Simulation summary

Interstitial O in Au (Fm-3m) (most stable site, O next to 4 Au, O taken from H2O with release of H2) was studied in PBEsol on rescaled r2SCAN geometries (remark: the same calculation in r2SCAN missed its lab check on heats of solution), where its solution energy (without zero-point energy) equals 3.97 eV and its solution energy (with zero-point energy from r2SCAN) equals 3.74 eV.

Within r2SCAN+rVV10, Zn/Si co-substituted AlN in the layered hexagonal phase, kept flat, with cation-site fractions of 8.33% and 8.33%, respectively (epitaxially strained to the (0001) plane of the wurtzite phase at +1% biaxial strain, single Al40Zn4Si4N48 SQS) (remark: not checked against measurements) is found to have an energy relative to the wurtzite film of 383.6 meV per formula unit.

one Re atom on free-standing monolayer 1H-WS2 with two S vacancies, one in each face and as close as they can be was studied in rev-vdW-DF2 on r2SCAN+rVV10 geometries (remark: not checked against measurements; assumes that the spin changes freely; leaving the opening costs more), where its barrier to pass through the sheet from where it lands equals 2.65 eV.

CH3O-covered Ir(211) (surface cell area 1.09 nm²) was studied in r2SCAN+rVV10//rev-vdW-DF2, where its mean formation energy per adsorbate (9.1 per nm², against CH4(g), H2O(g) and H2(g)) equals 0.94 eV and its mean formation energy per adsorbate (11.0 per nm², against CH4(g), H2O(g) and H2(g)) equals 1.30 eV.

Within HSE06-D3(BJ)//r2SCAN+rVV10, MoO2Cl2 adsorbed on a full inhibitor layer of tris(dimethylamino)(methyl)silane (bound by SiMe(NMe2)3 + H* → SiC5H15N2* + C2H7N; 1.4 per nm²) on a-SiO2 with a surface OH coverage of 4.1 per nm² (1.45 nm² supercell) (remark: not checked against measurements; one patch of a glass that a learned potential made; the slab has a lower form) is found to have a molecular adsorption energy (negative if bound) of -0.71 eV.

Within transition-state theory on optB88-vdW//r2SCAN+rVV10, the reaction O-H* + HfCl4 → O-HfCl3* + HCl at a full inhibitor layer of ethanol (bound by EtOH + OH* → C2H5O* + H2O; 5.4 per nm²) on a-Al2O3 with a surface OH coverage of 7.2 per nm² (10 Pa gas pressure, 1.11 nm² cell) (remark: not checked against measurements; one patch of a glass that a learned potential made; the slab has a lower form; with estimated vibrations) is found to have a log10 of the rate constant of the reaction from the adsorbed state in s⁻¹ (250 °C) of 3.5.

the reaction cyclo[CH(Si)CHCHCHCH]* → (Cp)* + Si* on Si-terminated Mo3Si(110) was studied in r2SCAN+rVV10//rev-vdW-DF2 (remark: the same calculation in rev-vdW-DF2 missed its lab check), where its activation barrier from the adsorbed reactant equals 0.25 eV.

Within rev-vdW-DF2, C2H6/W(110) (remark: this method missed its lab check on binding energies) is found to have a harmonic free energy of adsorption at 10 Pa (200 °C) of 0.71 eV, a harmonic free energy of adsorption at 10 Pa (300 °C) of 0.91 eV and a harmonic free energy of adsorption at 10 Pa (400 °C) of 1.09 eV.

Within rev-vdW-DF2 with HSE06 band edges, Na on Ge's site in alpha-GeTe (R3m) (with the pure elements as reservoirs) (remark: not checked against measurements) is found to have a formation energy with Fermi level in mid gap of -1.40 eV and a most stable charge with Fermi level in mid gap of -1 e.

An In atom (bonded to 5 O at 2.09 to 2.17 Å) in indium gallium oxide (amorphous, 1 In per 1 Ga) (defect-free quenched configuration #1) was studied in LAK on r2SCAN geometries (remark: such values missed their lab check, which had only other elements; a learned potential made the glass), where its quadrupole coupling C_Q of ¹¹⁵In equals 263 MHz.

NH2 adsorbed on (CH3)3CN-precovered Mo(110) with 2.9 (CH3)3CN per nm² (surface cell area 1.75 nm²) was studied in optB88-vdW//rev-vdW-DF2 (remark: the same calculation in rev-vdW-DF2 missed its lab check on clean surfaces; the clean surface's cell may differ in width), where its change in adsorption energy from the clean surface (positive if weaker) equals 0.16 eV.

a regular Al-Sn bond near the interface of amorphous Al2O3 on SnO(001) (0.7 Å into the SnO from interface 1, total charge 0, reaction: Al-Sn + H2O → Al-OH + H-Sn) was studied in HSE06+D3(BJ) + transition-state theory with a kT/h prefactor (remark: one path at one site in one model; an end point may not be fully relaxed; not checked against measurements), where its log10 of the zero-point-corrected reverse rate per second (at 125 °C) equals -4.2 and its log10 of the zero-point-corrected reverse rate per second (at 400 °C) equals 3.0.